Relaxed structures from a DFT study of Co on Hf's site in free-standing monolayer 1T-HfSe2

They can include metastable forms and reference structures, such as a clean host or a free molecule. Learned potentials proposed many of the starting structures, and made any amorphous part.

A slab (CoHf35Se72, charge +2, net moment 1 μB), relaxed in r2SCAN+rVV10:
108
Lattice="22.5286 0 0 -11.2643 19.5103 0 0 0 19" pbc="T T F"
Se 5.591 1.078 7.932
Se 9.374 1.084 7.938
Se 13.149 1.084 7.943
Se 16.929 1.079 7.943
Se -0.006 4.33 7.934
Se 3.72 4.321 7.931
Se 7.497 4.341 7.928
Se 11.262 4.342 7.935
Se 15.024 4.34 7.936
Se 18.798 4.32 7.939
Se -1.874 7.585 7.947
Se 1.864 7.586 7.946
Se 5.616 7.593 7.94
Se 9.381 7.599 7.936
Se 13.141 7.599 7.938
Se 16.904 7.592 7.943
Se -3.757 10.849 7.947
Se -0.004 10.845 7.949
Se 3.748 10.851 7.949
Se 7.504 10.863 7.946
Se 11.26 10.859 7.937
Se 15.016 10.861 7.944
Se -5.643 14.112 7.949
Se -1.884 14.101 7.949
Se 9.388 14.138 7.944
Se 13.13 14.137 7.941
Se -3.773 17.348 7.946
Se -0.003 17.347 7.947
Se -7.527 17.356 7.936
Se 7.517 17.358 7.945
Se 1.717 1.002 8
Se 20.8 1.002 8.005
Se 1.878 14.102 7.953
Se 5.634 14.114 7.956
Se 3.767 17.349 7.955
Se 11.259 17.528 8.006
Co -0.004 0.009 9.501
Hf 3.654 0.008 9.496
Hf 7.469 0.009 9.494
Hf 11.26 0.009 9.499
Hf 15.051 0.009 9.505
Hf 18.866 0.009 9.507
Hf -1.833 3.176 9.5
Hf 1.825 3.177 9.495
Hf 5.598 3.243 9.473
Hf 16.922 3.243 9.484
Hf 9.373 3.255 9.486
Hf 13.147 3.255 9.491
Hf -3.741 6.481 9.5
Hf -0.004 6.478 9.516
Hf 3.732 6.481 9.495
Hf 7.495 6.507 9.487
Hf 11.26 6.512 9.492
Hf 15.025 6.507 9.492
Hf -5.636 9.764 9.501
Hf -1.882 9.753 9.508
Hf 1.874 9.753 9.508
Hf 5.628 9.764 9.501
Hf 9.382 9.775 9.493
Hf 13.138 9.775 9.494
Hf -7.532 13.047 9.502
Hf -3.769 13.021 9.509
Hf -0.004 13.016 9.508
Hf 3.76 13.021 9.514
Hf 7.523 13.047 9.507
Hf 11.26 13.05 9.487
Hf -5.666 16.285 9.517
Hf -1.891 16.273 9.508
Hf 1.883 16.274 9.513
Hf 5.658 16.285 9.528
Hf -9.439 16.351 9.503
Hf 9.431 16.351 9.507
Se -0.002 1.999 10.996
Se 7.49 2.179 11.045
Se 5.622 5.414 11.045
Se 9.378 5.425 11.047
Se -9.544 18.525 10.998
Se 9.539 18.525 11.003
Se 3.739 2.171 11.057
Se 11.258 2.18 11.051
Se 15.028 2.18 11.054
Se 18.782 2.172 11.067
Se -1.874 5.391 11.062
Se 1.867 5.39 11.058
Se 13.14 5.427 11.051
Se 16.898 5.416 11.053
Se -3.76 8.667 11.058
Se -0.005 8.67 11.065
Se 3.751 8.665 11.056
Se 7.507 8.676 11.053
Se 11.26 8.682 11.052
Se 15.012 8.678 11.055
Se -5.648 11.937 11.059
Se -1.885 11.93 11.063
Se 1.874 11.929 11.065
Se 5.639 11.935 11.062
Se 9.392 11.941 11.057
Se 13.13 11.943 11.055
Se -7.542 15.208 11.063
Se -3.767 15.189 11.065
Se -0.006 15.186 11.064
Se 3.757 15.188 11.072
Se 7.535 15.208 11.07
Se 11.261 15.197 11.068
Se -5.672 18.45 11.059
Se -1.893 18.444 11.055
Se 1.881 18.444 11.06
Se 5.663 18.45 11.069

A slab (CoHf35Se72, charge +2, net moment 1 μB), relaxed in r2SCAN+rVV10:
108
Lattice="22.5286 0 0 -11.2643 19.5103 0 0 0 19" pbc="T T F"
Se 5.595 1.073 7.936
Se 9.376 1.078 7.94
Se 13.152 1.078 7.94
Se 16.933 1.073 7.937
Se -0.002 4.325 7.94
Se 3.723 4.315 7.938
Se 7.499 4.333 7.93
Se 11.263 4.335 7.93
Se 15.028 4.333 7.929
Se 18.804 4.314 7.938
Se 5.617 7.586 7.941
Se 9.383 7.592 7.931
Se 13.144 7.593 7.93
Se 16.909 7.586 7.94
Se -3.751 10.844 7.95
Se 7.506 10.856 7.941
Se 11.263 10.854 7.93
Se 15.021 10.856 7.94
Se 9.394 14.133 7.938
Se 13.133 14.131 7.937
Se -0.001 17.341 7.95
Se -7.524 17.351 7.938
Se 7.523 17.352 7.94
Se 1.721 0.997 8.002
Se 20.804 0.998 8.004
Se -1.869 7.58 7.952
Se 1.867 7.58 7.952
Se -0.001 10.839 7.955
Se 3.75 10.844 7.95
Se -5.638 14.106 7.951
Se -1.881 14.096 7.954
Se 1.879 14.096 7.954
Se 5.636 14.107 7.951
Se -3.769 17.343 7.951
Se 3.768 17.343 7.951
Se 11.263 17.525 8.007
Co -0.001 0.004 9.503
Hf 3.656 0.002 9.499
Hf 7.473 0.004 9.5
Hf 11.264 0.004 9.5
Hf 15.055 0.004 9.499
Hf 18.871 0.003 9.503
Hf -1.829 3.169 9.504
Hf 1.827 3.169 9.501
Hf 5.6 3.236 9.479
Hf 9.376 3.25 9.486
Hf 13.15 3.249 9.486
Hf 16.925 3.238 9.479
Hf -3.737 6.474 9.5
Hf 0 6.472 9.522
Hf 3.735 6.475 9.502
Hf 7.498 6.501 9.486
Hf 11.264 6.506 9.486
Hf 15.028 6.502 9.486
Hf -1.879 9.747 9.513
Hf 1.876 9.747 9.513
Hf -5.632 9.757 9.499
Hf 5.63 9.757 9.5
Hf 9.386 9.768 9.486
Hf 13.141 9.77 9.486
Hf -7.527 13.039 9.5
Hf -3.765 13.016 9.513
Hf -0.001 13.01 9.512
Hf 3.763 13.015 9.513
Hf 7.526 13.04 9.5
Hf 11.262 13.044 9.483
Hf -9.435 16.341 9.503
Hf -5.663 16.28 9.518
Hf -1.888 16.268 9.513
Hf 1.886 16.268 9.513
Hf 5.661 16.279 9.52
Hf 9.434 16.344 9.505
Se 0 1.995 11.002
Se 7.495 2.174 11.048
Se 11.263 2.176 11.049
Se 15.031 2.174 11.048
Se 5.627 5.409 11.049
Se 9.383 5.421 11.045
Se 13.143 5.421 11.044
Se 16.899 5.41 11.048
Se 7.512 8.671 11.049
Se 11.263 8.677 11.045
Se 15.014 8.672 11.049
Se 9.394 11.935 11.049
Se 13.133 11.935 11.049
Se -9.542 18.518 10.999
Se 9.542 18.519 11.001
Se 3.742 2.163 11.062
Se 18.783 2.164 11.063
Se -1.873 5.386 11.065
Se 1.87 5.384 11.065
Se -3.759 8.661 11.059
Se -0.001 8.664 11.071
Se 3.756 8.661 11.06
Se -5.646 11.93 11.059
Se -1.881 11.925 11.068
Se 1.879 11.925 11.069
Se 5.644 11.93 11.059
Se -7.538 15.201 11.065
Se -3.766 15.183 11.069
Se -0.001 15.181 11.068
Se 3.763 15.183 11.07
Se 7.536 15.2 11.065
Se 11.265 15.19 11.065
Se -5.67 18.443 11.063
Se -1.889 18.439 11.059
Se 1.887 18.439 11.059
Se 5.667 18.443 11.064

A slab (CoHf35Se72, charge +2, net moment 3 μB), relaxed in r2SCAN+rVV10:
108
Lattice="22.5286 0 0 -11.2643 19.5103 0 0 0 19" pbc="T T F"
Se 5.598 1.079 7.926
Se 9.375 1.08 7.939
Se 13.151 1.08 7.943
Se 16.931 1.077 7.942
Se -0.01 4.335 7.935
Se 3.729 4.316 7.928
Se 7.499 4.334 7.933
Se 11.262 4.336 7.936
Se 15.023 4.335 7.937
Se 18.794 4.315 7.937
Se -1.876 7.583 7.949
Se 1.868 7.584 7.947
Se 5.618 7.586 7.94
Se 9.382 7.591 7.936
Se 13.141 7.591 7.936
Se 16.904 7.586 7.942
Se -3.755 10.843 7.947
Se -0.002 10.841 7.949
Se 3.751 10.845 7.948
Se 7.507 10.856 7.943
Se 11.262 10.85 7.936
Se 15.018 10.854 7.941
Se -5.639 14.1 7.947
Se -1.881 14.095 7.948
Se 1.879 14.097 7.95
Se 9.395 14.131 7.941
Se 13.129 14.124 7.934
Se -7.519 17.341 7.932
Se -3.765 17.344 7.945
Se 0 17.343 7.948
Se 1.716 0.995 8.017
Se 20.795 1.003 8.023
Se 5.637 14.106 7.953
Se 3.767 17.347 7.953
Se 7.523 17.355 7.953
Se 11.262 17.518 8.026
Co -0.002 0.004 9.502
Hf 3.713 -0.001 9.485
Hf 7.492 0.003 9.496
Hf 11.264 0.004 9.5
Hf 15.037 0.005 9.505
Hf 18.815 0.008 9.518
Hf -1.858 3.216 9.503
Hf 1.849 3.221 9.484
Hf 5.611 3.244 9.487
Hf 16.908 3.248 9.492
Hf 9.379 3.253 9.491
Hf 13.144 3.253 9.494
Hf -3.747 6.49 9.501
Hf -0.003 6.49 9.509
Hf 3.742 6.491 9.497
Hf 7.502 6.503 9.491
Hf 11.262 6.506 9.494
Hf 15.021 6.505 9.493
Hf -5.633 9.756 9.5
Hf -1.88 9.754 9.509
Hf 1.874 9.753 9.507
Hf 5.629 9.758 9.501
Hf 9.386 9.762 9.492
Hf 13.139 9.764 9.492
Hf -7.519 13.022 9.5
Hf -3.761 13.014 9.508
Hf -0.002 13.01 9.506
Hf 3.757 13.014 9.51
Hf 7.517 13.024 9.503
Hf 11.261 13.027 9.494
Hf -5.65 16.271 9.504
Hf -1.885 16.263 9.507
Hf 1.88 16.265 9.51
Hf 5.647 16.272 9.514
Hf 9.407 16.296 9.517
Hf 13.119 16.293 9.499
Se -0.002 2.002 10.979
Se 3.737 2.162 11.048
Se 7.493 2.17 11.048
Se 5.622 5.411 11.048
Se -9.539 18.515 10.975
Se 9.543 18.52 10.985
Se 11.26 2.174 11.052
Se 15.026 2.174 11.055
Se 18.778 2.176 11.068
Se -1.87 5.393 11.066
Se 1.865 5.386 11.06
Se 9.38 5.42 11.051
Se 13.141 5.422 11.052
Se 16.898 5.416 11.053
Se -3.758 8.664 11.059
Se -0.002 8.667 11.065
Se 3.753 8.661 11.058
Se 7.509 8.672 11.052
Se 11.262 8.676 11.052
Se 15.015 8.673 11.053
Se -5.645 11.932 11.058
Se -1.881 11.926 11.064
Se 1.878 11.925 11.065
Se 5.641 11.931 11.06
Se 9.39 11.933 11.054
Se 13.136 11.933 11.052
Se -7.533 15.202 11.064
Se -3.764 15.182 11.063
Se -0.002 15.181 11.064
Se 3.76 15.183 11.068
Se 7.53 15.2 11.074
Se 11.27 15.181 11.067
Se -5.671 18.438 11.058
Se -1.892 18.437 11.056
Se 1.884 18.437 11.06
Se 5.661 18.439 11.073

A slab (CoHf35Se72, charge +2, net moment 1 μB), relaxed in r2SCAN+rVV10:
108
Lattice="22.5286 0 0 -11.2643 19.5103 0 0 0 19" pbc="T T F"
Se 5.599 1.065 7.94
Se 9.378 1.07 7.942
Se 13.154 1.069 7.94
Se 16.937 1.064 7.937
Se 0.005 4.319 7.94
Se 3.727 4.307 7.94
Se 7.502 4.326 7.931
Se 11.266 4.327 7.931
Se 15.031 4.326 7.928
Se 18.809 4.307 7.936
Se 5.62 7.579 7.942
Se 9.385 7.585 7.931
Se 13.148 7.586 7.93
Se 16.914 7.58 7.939
Se -3.748 10.839 7.949
Se 7.509 10.849 7.942
Se 11.267 10.847 7.931
Se 15.025 10.851 7.941
Se 9.396 14.127 7.94
Se 13.139 14.126 7.94
Se -7.517 17.346 7.942
Se 0.002 17.334 7.95
Se 7.525 17.344 7.941
Se 1.729 0.991 8.005
Se 20.813 0.988 8.007
Se -1.863 7.573 7.951
Se 1.872 7.572 7.954
Se 0.004 10.832 7.955
Se 3.754 10.837 7.952
Se -5.634 14.101 7.953
Se -1.878 14.089 7.954
Se 1.884 14.088 7.955
Se 5.64 14.1 7.954
Se -3.766 17.336 7.954
Se 3.772 17.335 7.952
Se 11.269 17.516 8.006
Hf -1.828 3.165 9.5
Hf 1.832 3.164 9.504
Hf 5.605 3.23 9.482
Hf 9.381 3.242 9.487
Hf 13.154 3.242 9.485
Hf 16.928 3.231 9.477
Hf -3.735 6.47 9.499
Hf 0.003 6.465 9.524
Hf 3.74 6.468 9.504
Hf 7.503 6.494 9.486
Hf 11.268 6.5 9.485
Hf 15.032 6.495 9.484
Hf -1.874 9.739 9.512
Hf 1.882 9.74 9.515
Hf -5.63 9.752 9.498
Hf 5.636 9.751 9.501
Hf 9.39 9.762 9.486
Hf 13.145 9.762 9.486
Hf -7.525 13.034 9.503
Hf -3.761 13.007 9.514
Hf 0.003 13.003 9.512
Hf 3.769 13.008 9.516
Hf 7.531 13.034 9.504
Hf 11.267 13.038 9.481
Hf -9.431 16.338 9.505
Hf -5.657 16.27 9.525
Hf -1.882 16.261 9.514
Hf 1.891 16.261 9.513
Hf 5.665 16.272 9.525
Hf 9.437 16.339 9.505
Co -11.255 19.505 9.502
Hf -7.601 19.505 9.506
Hf -3.787 19.507 9.504
Hf 0.003 19.507 9.5
Hf 3.793 19.507 9.5
Hf 7.608 19.507 9.501
Se 0.002 1.988 11
Se 11.268 2.169 11.05
Se 15.035 2.168 11.048
Se 9.387 5.415 11.045
Se 13.147 5.414 11.044
Se 16.903 5.403 11.047
Se 11.267 8.67 11.045
Se 15.018 8.664 11.049
Se -9.536 18.511 11.002
Se 9.543 18.513 11
Se 3.747 2.159 11.066
Se 7.5 2.168 11.051
Se 18.787 2.159 11.062
Se -1.869 5.378 11.064
Se 1.875 5.379 11.067
Se 5.632 5.404 11.051
Se -3.754 8.654 11.058
Se 0.003 8.658 11.071
Se 3.761 8.654 11.062
Se 7.516 8.665 11.05
Se -5.641 11.922 11.059
Se -1.877 11.916 11.068
Se 1.883 11.917 11.07
Se 5.648 11.922 11.062
Se 9.399 11.928 11.051
Se 13.135 11.928 11.05
Se -7.536 15.193 11.066
Se -3.759 15.175 11.072
Se 0.004 15.174 11.069
Se 3.766 15.176 11.072
Se 7.541 15.195 11.067
Se 11.267 15.183 11.066
Se -5.663 18.436 11.067
Se -1.883 18.431 11.061
Se 1.891 18.432 11.059
Se 5.67 18.437 11.065

A slab (CoHf35Se72, charge +2, net moment 5 μB), relaxed in r2SCAN+rVV10:
108
Lattice="22.5286 0 0 -11.2643 19.5103 0 0 0 19" pbc="T T F"
Se 1.876 1.088 7.819
Se 5.672 1.106 7.846
Se 3.787 4.367 7.848
Se 9.402 1.092 7.924
Se -0.041 4.336 7.884
Se 11.285 4.348 7.942
Se 7.541 4.359 7.901
Se -1.882 7.581 7.931
Se 1.875 7.595 7.915
Se 5.642 7.606 7.925
Se 9.403 7.608 7.941
Se 16.906 7.582 7.948
Se -3.759 10.842 7.938
Se -0.001 10.842 7.934
Se 3.758 10.855 7.946
Se 15.014 10.859 7.948
Se -5.644 14.098 7.931
Se -1.88 14.097 7.934
Se 13.11 14.129 7.947
Se -7.532 17.316 7.883
Se -3.754 17.346 7.916
Se 0.01 17.347 7.946
Se 16.955 1.05 8.016
Se 13.165 1.084 7.962
Se 15.039 4.33 7.962
Se 18.787 4.297 7.95
Se 13.152 7.599 7.953
Se 7.516 10.868 7.962
Se 11.265 10.867 7.961
Se 1.884 14.1 7.956
Se 5.638 14.119 7.989
Se 9.381 14.167 8.014
Se 3.777 17.343 7.989
Se 20.755 0.962 8.077
Se 7.519 17.356 8.052
Se 11.205 17.498 8.074
Hf 3.727 0.045 9.324
Hf 1.894 3.212 9.327
Hf 5.642 3.264 9.42
Co -0.003 0.004 9.505
Hf 7.5 0.005 9.465
Hf 11.266 0.006 9.502
Hf 15.031 0.008 9.539
Hf -1.844 3.204 9.502
Hf 16.917 3.237 9.528
Hf 9.396 3.257 9.481
Hf 13.154 3.257 9.513
Hf -3.741 6.488 9.5
Hf 0.011 6.482 9.473
Hf 3.749 6.499 9.465
Hf 7.514 6.518 9.48
Hf 11.273 6.514 9.508
Hf 15.031 6.506 9.511
Hf -5.631 9.762 9.501
Hf -1.878 9.75 9.492
Hf 1.875 9.752 9.491
Hf 5.633 9.761 9.501
Hf 9.392 9.772 9.512
Hf 13.145 9.773 9.511
Hf -7.52 13.035 9.5
Hf -3.764 13.017 9.492
Hf -0.007 13.009 9.495
Hf 3.753 13.006 9.523
Hf 7.517 13.023 9.538
Hf 11.257 13.041 9.527
Hf -9.418 16.32 9.495
Hf -5.651 16.286 9.473
Hf -1.887 16.266 9.491
Hf 1.87 16.266 9.522
Hf 5.624 16.26 9.583
Hf 9.372 16.309 9.672
Hf 7.54 19.481 9.676
Se 0.06 2.027 10.928
Se 3.748 2.168 10.949
Se -9.488 18.56 10.924
Se 7.489 2.18 11.014
Se 1.885 5.355 10.986
Se 5.628 5.404 11.014
Se 9.382 5.423 11.047
Se 0.002 8.655 11.041
Se 3.751 8.655 11.041
Se -1.885 11.924 11.05
Se -7.522 15.227 11.049
Se -3.773 15.194 11.041
Se -1.899 18.44 11.042
Se -5.69 18.474 10.986
Se 11.256 2.177 11.058
Se 15.021 2.179 11.087
Se 18.801 2.208 11.116
Se -1.843 5.393 11.051
Se 13.147 5.427 11.069
Se 16.912 5.426 11.07
Se -3.747 8.664 11.054
Se 7.509 8.669 11.058
Se 11.269 8.681 11.069
Se 15.026 8.681 11.065
Se -5.64 11.942 11.054
Se 1.864 11.915 11.062
Se 5.625 11.917 11.079
Se 9.393 11.929 11.087
Se 13.15 11.943 11.069
Se -0.019 15.176 11.062
Se 3.726 15.164 11.102
Se 11.31 15.189 11.114
Se 1.864 18.432 11.079
Se 7.481 15.157 11.154
Se 5.597 18.418 11.156
Se 9.393 18.436 11.181

A slab (CoHf35Se72, charge +1, net moment 2 μB), relaxed in r2SCAN+rVV10:
108
Lattice="22.5286 0 0 -11.2643 19.5103 0 0 0 19" pbc="T T F"
Se 5.596 1.068 7.937
Se 9.375 1.071 7.941
Se 13.149 1.071 7.938
Se 16.93 1.068 7.933
Se -0.001 4.326 7.939
Se 3.722 4.313 7.935
Se 7.499 4.33 7.924
Se 11.262 4.331 7.923
Se 15.026 4.331 7.922
Se 18.804 4.314 7.933
Se 5.615 7.585 7.938
Se 9.381 7.59 7.923
Se 13.144 7.591 7.923
Se 16.911 7.586 7.938
Se 7.502 10.854 7.938
Se 11.263 10.851 7.924
Se 15.024 10.856 7.94
Se 9.39 14.13 7.935
Se 13.137 14.129 7.937
Se -7.518 17.347 7.944
Se 7.516 17.347 7.939
Se 1.724 0.995 8.004
Se 20.802 0.996 8
Se -1.868 7.581 7.955
Se 1.865 7.58 7.954
Se -3.749 10.845 7.956
Se -0.002 10.838 7.963
Se 3.746 10.844 7.954
Se -5.634 14.105 7.96
Se -1.881 14.092 7.965
Se 1.877 14.092 7.962
Se 5.631 14.104 7.954
Se -3.768 17.337 7.96
Se -0.002 17.335 7.957
Se 3.765 17.337 7.955
Se 11.264 17.519 8.004
Co -0.002 0.001 9.499
Hf 3.656 0 9.501
Hf 7.472 0 9.502
Hf 11.264 0 9.499
Hf 15.055 0 9.497
Hf 18.872 0.001 9.497
Hf -1.829 3.165 9.497
Hf 1.827 3.166 9.498
Hf 5.6 3.234 9.473
Hf 9.376 3.246 9.479
Hf 13.15 3.246 9.477
Hf 16.925 3.235 9.469
Hf -3.737 6.471 9.497
Hf -0.001 6.468 9.524
Hf 3.734 6.472 9.498
Hf 7.498 6.498 9.477
Hf 11.263 6.504 9.475
Hf 15.028 6.499 9.477
Hf -1.879 9.744 9.52
Hf 1.876 9.744 9.518
Hf -5.633 9.755 9.499
Hf 5.63 9.756 9.497
Hf 9.385 9.767 9.478
Hf 13.141 9.768 9.479
Hf -7.529 13.04 9.503
Hf -3.766 13.013 9.523
Hf -0.001 13.007 9.523
Hf 3.763 13.013 9.518
Hf 7.526 13.04 9.497
Hf 11.262 13.043 9.473
Hf -9.438 16.344 9.501
Hf -5.664 16.277 9.529
Hf -1.888 16.264 9.523
Hf 1.886 16.265 9.519
Hf 5.662 16.277 9.524
Hf 9.435 16.345 9.499
Se -0.001 1.992 10.994
Se 7.496 2.175 11.043
Se 11.263 2.177 11.043
Se 15.03 2.174 11.04
Se 5.63 5.407 11.041
Se 9.384 5.42 11.034
Se 13.142 5.419 11.034
Se 16.896 5.406 11.04
Se 7.515 8.668 11.042
Se 11.262 8.673 11.034
Se 15.011 8.667 11.042
Se 9.396 11.931 11.041
Se 13.128 11.93 11.043
Se -9.542 18.515 10.996
Se 9.537 18.515 10.994
Se 3.745 2.164 11.058
Se 18.78 2.164 11.055
Se -1.875 5.381 11.061
Se 1.872 5.382 11.061
Se -3.762 8.656 11.058
Se -0.001 8.66 11.073
Se 3.759 8.657 11.057
Se -5.649 11.925 11.061
Se -1.882 11.92 11.075
Se 1.881 11.92 11.073
Se 5.647 11.926 11.057
Se -7.543 15.198 11.066
Se -3.765 15.18 11.078
Se 0 15.18 11.075
Se 3.763 15.18 11.072
Se 7.539 15.197 11.061
Se 11.262 15.184 11.058
Se -5.668 18.443 11.066
Se -1.888 18.44 11.061
Se 1.887 18.44 11.058
Se 5.666 18.443 11.061

A slab (CoHf35Se72, charge +1), relaxed in r2SCAN+rVV10:
108
Lattice="22.5286 0 0 -11.2643 19.5103 0 0 0 19" pbc="T T F"
Se 5.598 1.069 7.935
Se 9.378 1.073 7.941
Se 13.152 1.073 7.941
Se 16.931 1.068 7.935
Se 0.001 4.326 7.937
Se 3.725 4.314 7.935
Se 7.502 4.331 7.928
Se 11.265 4.331 7.93
Se 15.028 4.331 7.928
Se 18.805 4.313 7.934
Se 5.619 7.585 7.942
Se 9.384 7.59 7.931
Se 13.146 7.59 7.93
Se 16.911 7.584 7.94
Se 11.264 10.849 7.929
Se 7.505 10.853 7.943
Se 15.024 10.853 7.941
Se 9.391 14.127 7.937
Se 13.138 14.128 7.936
Se -7.517 17.347 7.938
Se 7.518 17.347 7.939
Se 1.725 0.996 8
Se 20.804 0.995 7.999
Se -1.866 7.579 7.953
Se 1.868 7.58 7.954
Se -3.749 10.842 7.953
Se 0.001 10.837 7.96
Se 3.75 10.842 7.955
Se -5.634 14.104 7.954
Se -1.878 14.092 7.96
Se 1.88 14.092 7.961
Se 5.635 14.103 7.956
Se -3.766 17.338 7.954
Se 0.001 17.336 7.954
Se 3.768 17.337 7.955
Se 11.264 17.519 8.001
Co 0 0.001 9.496
Hf 3.656 0 9.497
Hf 7.473 0 9.499
Hf 11.265 0 9.5
Hf 15.056 0 9.5
Hf 18.873 0 9.497
Hf -1.826 3.164 9.495
Hf 1.829 3.166 9.496
Hf 5.602 3.234 9.473
Hf 9.378 3.245 9.483
Hf 13.152 3.246 9.483
Hf 16.928 3.234 9.472
Hf -3.735 6.47 9.498
Hf 0 6.467 9.523
Hf 3.737 6.472 9.499
Hf 7.5 6.498 9.484
Hf 11.265 6.503 9.483
Hf 15.03 6.498 9.483
Hf -1.878 9.743 9.516
Hf 1.878 9.743 9.517
Hf -5.631 9.755 9.499
Hf 5.633 9.755 9.502
Hf 9.387 9.767 9.485
Hf 13.143 9.767 9.484
Hf -7.527 13.039 9.499
Hf -3.764 13.012 9.516
Hf 0.001 13.006 9.519
Hf 3.766 13.012 9.518
Hf 7.529 13.038 9.501
Hf 11.265 13.043 9.475
Hf -9.437 16.345 9.497
Hf -5.663 16.277 9.523
Hf -1.887 16.264 9.517
Hf 1.887 16.265 9.518
Hf 5.663 16.276 9.525
Hf 9.436 16.345 9.498
Se 0.001 1.991 10.992
Se 7.497 2.172 11.044
Se 11.265 2.174 11.047
Se 15.033 2.173 11.044
Se 5.63 5.406 11.045
Se 9.386 5.418 11.041
Se 13.145 5.418 11.04
Se 16.9 5.406 11.044
Se 7.516 8.668 11.048
Se 11.266 8.673 11.041
Se 15.015 8.668 11.046
Se 9.399 11.932 11.047
Se 13.132 11.932 11.045
Se -9.54 18.515 10.992
Se 9.541 18.516 10.992
Se 3.746 2.163 11.056
Se 18.784 2.163 11.056
Se -1.872 5.38 11.06
Se 1.873 5.38 11.061
Se -3.759 8.656 11.057
Se 0 8.66 11.071
Se 3.759 8.656 11.059
Se -5.646 11.926 11.058
Se -1.881 11.92 11.07
Se 1.881 11.92 11.071
Se 5.647 11.926 11.061
Se -7.54 15.198 11.061
Se -3.764 15.18 11.071
Se 0 15.179 11.071
Se 3.764 15.18 11.072
Se 7.542 15.198 11.063
Se 11.265 15.186 11.057
Se -5.667 18.442 11.061
Se -1.887 18.438 11.058
Se 1.888 18.438 11.059
Se 5.669 18.443 11.062

A slab (CoHf35Se72, charge +1, net moment 4 μB), relaxed in r2SCAN+rVV10:
108
Lattice="22.5286 0 0 -11.2643 19.5103 0 0 0 19" pbc="T T F"
Se 1.888 1.09 7.81
Se 5.671 1.09 7.858
Se 9.403 1.079 7.924
Se -0.034 4.33 7.89
Se 11.285 4.339 7.93
Se 3.78 4.367 7.858
Se 7.538 4.352 7.894
Se -1.88 7.58 7.939
Se 1.871 7.591 7.925
Se 5.636 7.604 7.924
Se 9.4 7.604 7.93
Se 13.154 7.594 7.94
Se 16.909 7.582 7.946
Se -3.754 10.84 7.946
Se -0.004 10.839 7.949
Se 15.02 10.853 7.946
Se -5.64 14.093 7.939
Se -1.879 14.088 7.949
Se -7.531 17.315 7.89
Se -3.755 17.335 7.925
Se 16.952 1.043 8.007
Se 13.162 1.074 7.956
Se 15.039 4.323 7.951
Se 18.786 4.302 7.951
Se 3.753 10.85 7.953
Se 7.511 10.862 7.956
Se 11.264 10.863 7.951
Se 1.88 14.092 7.969
Se 5.63 14.112 7.991
Se 13.118 14.119 7.951
Se 9.38 14.159 8.007
Se 0.008 17.335 7.953
Se 3.772 17.331 7.991
Se 7.512 17.344 8.049
Se 20.742 0.971 8.06
Se 11.212 17.478 8.061
Hf 3.692 0.038 9.342
Hf 1.878 3.177 9.341
Hf 5.63 3.251 9.413
Co 0.01 0.007 9.488
Hf 7.486 0.002 9.47
Hf 11.265 0.001 9.501
Hf 15.044 0.001 9.53
Hf -1.827 3.165 9.5
Hf 9.39 3.25 9.468
Hf 13.156 3.249 9.5
Hf 16.927 3.228 9.516
Hf -3.733 6.468 9.501
Hf 0.007 6.465 9.486
Hf 3.744 6.482 9.47
Hf 7.51 6.507 9.468
Hf 11.272 6.507 9.488
Hf 15.034 6.499 9.496
Hf -1.879 9.741 9.505
Hf 1.875 9.742 9.501
Hf -5.631 9.755 9.5
Hf 5.633 9.755 9.501
Hf 9.391 9.768 9.5
Hf 13.145 9.771 9.496
Hf -7.529 13.042 9.501
Hf -3.769 13.013 9.505
Hf -0.006 13.004 9.514
Hf 3.756 13.003 9.533
Hf 7.522 13.028 9.529
Hf 11.258 13.047 9.516
Hf -9.437 16.344 9.501
Hf -5.662 16.284 9.486
Hf -1.89 16.263 9.501
Hf 1.874 16.262 9.533
Hf 5.633 16.26 9.589
Hf 9.382 16.333 9.663
Hf 7.571 19.472 9.663
Se 0.053 2.031 10.941
Se -9.479 18.541 10.94
Se 3.753 2.167 10.953
Se 7.494 2.18 11.01
Se 11.257 2.176 11.048
Se 1.886 5.353 10.994
Se 5.635 5.4 11.01
Se 9.385 5.419 11.033
Se 0.002 8.649 11.05
Se 3.755 8.65 11.045
Se 7.513 8.661 11.048
Se -1.896 18.437 11.045
Se -5.685 18.467 10.994
Se 15.021 2.175 11.076
Se 18.796 2.196 11.111
Se -1.853 5.392 11.05
Se 13.145 5.423 11.053
Se 16.904 5.418 11.063
Se -3.755 8.659 11.055
Se 11.269 8.672 11.053
Se 15.02 8.671 11.055
Se -5.643 11.929 11.056
Se -1.888 11.917 11.062
Se 1.866 11.907 11.072
Se 5.631 11.908 11.077
Se 9.394 11.921 11.076
Se 13.145 11.93 11.063
Se 7.485 15.144 11.144
Se -7.521 15.21 11.051
Se -3.773 15.187 11.05
Se -0.02 15.173 11.072
Se 3.728 15.159 11.108
Se 11.3 15.18 11.111
Se 1.863 18.433 11.077
Se 5.593 18.421 11.144
Se 9.377 18.421 11.19
